First-principles data

## IrF on Ir(211)
rev-vdW-DF2 results
shortest iridium-iridium bond from adsorbate to surface: 2.57 angstrom
d_Ir–F of the adsorbed species: 1.89 angstrom